Simulation summary

compound; symmetry; case; theory; remark; result; measured
tetragonal Nb7Sn; I4/mmm; +2.4% isotropic strain within the (110) plane; SG4; -; density of states within about 0.2 eV of the Fermi level 1.223 states/eV per atom; -
hexagonal URhIn; P-62m; -; DFT (LDA); doubtful: it includes the strain energy of another functional's geometry; formation energy -0.17 eV/atom; -
orthorhombic Pt2CuAl; Pmmm; -; RPA@r2SCAN; -; formation energy -0.72 eV/atom; -
orthorhombic SnPtO4; Cmmm; -; DFT-r2SCAN; -; longest distance from Pt to its first shell of neighbours 2.017 Å; -
orthorhombic RuCuAl2; Imm2; -; MACE-MPA-0 (machine-learned potential); -; "shear modulus (Hill average) 54.30 GPa; Young's modulus (Hill average) 143.4 GPa; Poisson's ratio (Hill average) 0.321; longitudinal speed of sound in a polycrystal 5.566 km/s; transverse speed of sound in a polycrystal 2.860 km/s; elastic Debye temperature 398.9 K"; -
Ta2MoFe; Fm-3m; -; DFT (LDA); -; "density of states within about 0.2 eV of the Fermi level 0.511 states/eV per atom; mean Fermi velocity 3.051 10⁵ m/s"; -
tetragonal BeMnO2; I-42d; using the BeCdO2 cell parameters; PBEsol+DMFT; -; "largest lasting moment of a d shell in the paramagnet 4.845 μB; largest instantaneous moment of a d shell 4.861 μB"; -
triclinic C18H12N4; P-1; external pressure of 1.5 GPa; MVS; -; computed band gap 1.70 eV; -
trigonal Cu2GaAlO4; P-3m1; +0.8% isotropic strain within the (0001) plane; DFT-r2SCAN; -; "energy relative to the unstrained cell 1.188 meV/atom; mean in-plane stress, positive in tension 2.585 GPa"; -
wurtzite CdSe; -; -; PBE0-1/3; -; computed band gap 2.72 eV; band gap 1.74 eV (300 K)
tetragonal Rb2MoOCl5; I4mm; -1% isotropic strain within the (110) plane; DFT-HSE06; -; largest spin moment on one atom 0.388 μB; -
monoclinic Ti2NbMoSe8; Cm; (100)-plane biaxial strain: +1.5%, cell clamped out of plane; HISS; -; largest spin moment on one atom 1.585 μB; -